- dissociation of adsorbed cyclo[CH(SiI3)CHCHCHCH] into adsorbed Cp and SiI3 on the Si-terminated C49-TiSi2(021) surface (lattice parameters a < c < b): harmonic transition-state theory on r2SCAN+rVV10//rev-vdW-DF2 (remark: the same calculation in rev-vdW-DF2 missed its lab check on barriers; the surface itself rearranges; an adsorbate has partly split) log10 of the backward rate constant in site⁻¹ s⁻¹ at 300 °C and unit coverages -0.9
- fcc Ir(111) roughened by 0.75 monolayer of its own atoms on random lattice sites, mean of 2 samples, 102 Å² surface cell: LAK + Boltzmann transport (remark: the same calculation in r2SCAN missed its lab check) degree of diffuse electron scattering, 1 - p (0 when purely specular) 0.845, resistivity increase due to surface scattering times film thickness, per surface, for thick films 5.00 μΩ cm nm
- gaseous AlH2(NMe2), name: (dimethylamido)dihydridoaluminium: PBE0-D3(BJ)//ωB97X-D3(BJ) (remark: not checked against measurements; the ion is at best metastable) adiabatic electron affinity (EA_a) 0.08 eV, VDE (anion) 0.67 eV
- a free-standing (210) film of 4 cation layers cut from brookite (Pbca) TiO2, indexed on a 9.2 × 5.4 × 5.1 Å cell, bare: r2SCAN+rVV10 (remark: not checked against measurements) average bond length d_avg in cation layer 1 from the surface (mean of both sides of the slab) 1.912 angstrom, average bond length d_avg in cation layer 2 from the surface (mean of both sides of the slab) 1.940 angstrom
- amorphous 2:1:3 indium-gallium-zinc oxide, O atom (bonded to 3 In and 1 Ga; to 2 In and 1 Ga without the defect; 3.35 Å from the defect) at an O vacancy (charge 0; the missing O was bonded to 1 In, 1 Ga and 2 Zn; nearest metals Zn at 1.7 Å, In at 1.7 Å, Ga at 2.0 Å, Zn at 2.4 Å and Zn at 3.5 Å): HSE06 on r2SCAN geometries (remark: such values missed their lab check; a learned potential made the glass; it may ionize in a larger cell; includes a lasting rearrangement of the glass) ¹⁷O C_Q -2.78 MHz
- Zn at an Ta site in a-Ta2N, mean value over the sites sampled: r²SCAN (remark: not checked against measurements; a learned potential made the glass; only 1 site gave a value; sites were chosen for an easy hop of the host's atom) vacancy binding energy, Eb, with a neighbouring Ta vacancy (positive if attractive) 0.32 eV
- (101)-oriented α-cristobalite SiO2 capped with 4.9 NH2 per nm² of surface, reaction aniline → NHPh* + H* (by N-H scission, opening one of the surface's Si-O bonds), lateral cell area: 1.63 nm²: r2SCAN+rVV10 (remark: this method missed its lab check on barriers; the slab has a lower form; the surface is metastable, as it has a lower form) barrier height measured from the adsorbed state 2.20 eV, TS energy relative to separated reactants 1.46 eV
- cubic Li2AuGa in F-43m, no. 216: RPBE + Boltzmann transport with electron-phonon scattering (remark: the same calculation in r2SCAN missed its lab check on Hall coefficients for a constant mean free path) ordinary Hall coefficient R0 in the weak-field limit at 295 K (negative for electron-like carriers) 1.17 ×10⁻¹⁰ m³/C, Hall mobility limited by electron-phonon scattering at T = 295 K 11 cm²/Vs
- aluminum nitride (AlN), Va(Al)-Va(N) associate, charge -1, spin 1/2, about Cs symmetry, nucleus: Al with 3 N at 1.84 to 1.85 Å, with the most spin, mean of 2 alike: PBEsol on HSE06 geometries (remark: the isotropic part lacks core polarization) ²⁷Al Fermi contact coupling A_iso 119 MHz, ²⁷Al anisotropic hyperfine constant b (A∥ = a + 2b) 15.8 MHz
- gaseous [CuH]2, name: copper monohydride dimer: r2SCAN-D4//ωB97X-D3(BJ) (remark: not checked against measurements) adiabatic IP (cation undergoes rearrangement) 7.82 eV, electron affinity (vertical) 1.55 eV, adiabatic electron affinity (EA_a) 1.56 eV, VDE (anion) 1.68 eV
- AlMe2Cl adsorbed on amorphous Al2O3 with 7.2 F per nm², coverage 0.90 per nm², intact: ωB97M-V//r2SCAN+rVV10 (remark: not checked against measurements; one small patch, and a learned potential made the glass; the surface is metastable, as it has a lower form; a bond of the surface opens) energy of adsorption from one-half of an isolated [(CH3)2AlCl]2 molecule -1.28 eV
- adsorbed N(CH3)2 on Al-terminated Al3Ti(110): rev-vdW-DF2 Bader net charge Q_ads -0.94 e, ΔΦ (after minus before adsorption) at one adsorbate per 1.4 nm² -0.36 eV, wavenumber of the stiffest harmonic adsorbate mode 2997 cm-1
- hexagonal tungsten carbide (WC) in P-6m2, no. 187, Na dissolved, chemical-potential range limited by precipitation of the pure elements or by vacancies forming spontaneously, without other compounds as competing phases: optB86b-vdW on r2SCAN geometries (remark: the same calculation in r2SCAN missed its lab check; may not be converged with the cell's size; this route is in doubt) activation energy for W-vacancy-mediated diffusion at equilibrium under W-rich conditions, referenced to the most stable site 9.19 eV, C-rich equilibrium activation enthalpy of diffusion via V_W, with its most stable site as the zero of energy 8.70 eV
- gas-phase ion-pair formation e⁻ + TaMeCl2 → TaCl2⁺ + CH3⁻ + e⁻: PBE0-D3(BJ)//ωB97X-D3(BJ) (remark: not checked against measurements; a ground state's spin is unsure) thermodynamic energy threshold E_thr at 0 K 10.83 eV
- reaction Al(CH3CH(CH3)O)(N(CH3)2)* → Al(CH3CH(CH3)O)* + N(CH3)2* on Al-terminated γ-TiAl(110): RPBE//rev-vdW-DF2 ETS − EIS, with the adsorbed reactant as initial state 0.84 eV
- bare CoSi2(111), ending in a Si-Co-Si trilayer, N atom (bonded to 2 C and Ta, and to Si of the surface) of intact adsorbed Ta(NMe2)5, coverage 0.91 per nm²: RPBE ΔSCF on r2SCAN+rVV10 geometries (remark: not checked against measurements; at best metastable, as a reacted form is lower) core-level N 1s binding-energy shift (relative to N bonded to 2 C and Ta in gaseous Ta(NMe2)5, 1.45, 1.45 and 2.04 Å from its heavy neighbours, after adding the adsorbate-free surface's work function) 1.29 eV